Computed values

crystal; case; theory; d_min(Si_ads-Pt_surf) [Å]
Si2H6 adsorbed on bare Pt(111); coverage 0.94 per nm², reacted: split into 2 × SiH (on Pt) and 4 × H (on Pt), 4 Si-H and 1 Si-Si bonds opened; rev-vdW-DF2; 2.27